Computed values

crystal  case  method  remark  ΔEB(Si 2p) relative to the mean EB inside the 4H-SiC without the defect [eV]
SiO2 on 4H-SiC(11-20)  added Si atom (bonded to 3 C at 1.88 to 1.95 Å and 1 Si at 2.58 Å; 2.6 Å into the 4H-SiC from the interface) at Si on C's site (charge +2; 2.6 Å into the 4H-SiC from the interface) in a stack  HSE06 ΔSCF  atoms' shifts narrowly missed their lab check; one small model of the interface; includes a wider rearrangement of the stack; atoms move off their sites; the frozen core made Si's shifts 12% too large in test molecules; not converged with the cell's size  0.50